Computed values

- PbO2 (lead dioxide) in Pnma: r2SCAN elastic stiffness C44 33.5 GPa, elastic stiffness C55 18.6 GPa, elastic stiffness C66 77.5 GPa
- AgNbO7Se2 in Cmcm: r2SCAN+rVV10 hole DOS mass m_dh 8.9 m_0, VB effective density of states at 300 K 6.7e+20 cm^-3, E(VB) − E(VB−1) 0.00 eV